Calculated properties

compound; symmetry; method; result
Sn3Ca7O2; Cmmm; DFT (r2SCAN); "mean Bader charge on calcium atoms 1.35 e; mean Bader charge on tin atoms -2.11 e; mean Bader charge on oxygen atoms -1.57 e"
Al4Cu2Zr; P2_1/m; DFT (r2SCAN); "mean Bader charge on zirconium atoms 1.22 e; mean Bader charge on copper atoms -2.80 e; mean Bader charge on aluminum atoms 1.10 e"
Cu3Ni2Hf3; P-62m; DFT (r2SCAN); "mean Bader charge on hafnium atoms 1.57 e; mean Bader charge on nickel atoms -1.33 e; mean Bader charge on copper atoms -0.68 e"
LiTl3Np2Te6; C2/m; r²SCAN+rVV10; "mean Bader charge on lithium atoms 0.91 e; mean Bader charge on thallium atoms 0.48 e; mean Bader charge on neptunium atoms 1.68 e; mean Bader charge on tellurium atoms -0.95 e"
MgAs2; I4_122; DFT (r2SCAN); "mean Bader charge on magnesium atoms 1.59 e; mean Bader charge on arsenic atoms -0.80 e"
BiSnZr; P4/nmm; r²SCAN+rVV10; "mean Bader charge on zirconium atoms 1.35 e; mean Bader charge on tin atoms -0.53 e; mean Bader charge on bismuth atoms -0.82 e"
In5YSr4; P4/mmm; DFT (r2SCAN); "mean Bader charge on strontium atoms 1.28 e; mean Bader charge on yttrium atoms 1.46 e; mean Bader charge on indium atoms -1.31 e"
NpTlSe2F; P2_1/m; r²SCAN+rVV10; "mean Bader charge on thallium atoms 0.68 e; mean Bader charge on neptunium atoms 2.07 e; mean Bader charge on selenium atoms -1.01 e; mean Bader charge on fluorine atoms -0.73 e"